Task: estimate the rev-vdW-DF2 result for the reaction Mo(CH2CHCH2)2* → Mo(CH2CHCH2)* + CH2CHCH2* on Mo(110) (remark: this method puts whole depositions too far uphill).
Answer: ΔE of reaction with adsorbates at infinite separation 0.30 eV

Q: What does RPBE//rev-vdW-DF2 give for the reaction Ru(EtCp)2* → Ru(cyclo[C(CHCH3)CHCHCHCH])(EtCp)* + H* on Ru(0001) (remark: this method puts whole depositions too far uphill)?
A: The ΔE of reaction with adsorbates at infinite separation is -0.90 eV.

Q: What does r2SCAN+rVV10//rev-vdW-DF2 give for the reaction Rh(MeCp)(chd)* + O* → Rh(cyclo[C(CH2)CHCHCHCH])(chd)* + OH* on Rh(211) (chd: 1,3-cyclohexadiene) (remark: this method puts whole depositions too far uphill; a bond is so stretched that an adsorbate may be little more than its pieces; the slab's lower magnetic state isn't used)?
A: The ΔE of reaction with adsorbates at infinite separation is -1.92 eV.

Q: What does rev-vdW-DF2 on r2SCAN+rVV10 geometries give for the reaction Zr-O + H2 → Zr-H + H-O of one molecule with one Zr-O bond in non-crystalline ZrO2 (attack at the Zr of one ZrO7 unit, 2.02 Å bond taken as typical, leaving O shared by 3 Zr at 107° and 145° to this bond) (remark: the same calculation in r2SCAN+rVV10 missed its lab check on reaction energies; a learned potential made the glass; other bonds change too; the search is unsure in glasses with a metal; the attacked bond doesn't fully break)?
A: The overall reaction energy from the free gas molecule and guest-free glass to the product (negative if downhill) is 1.34 eV.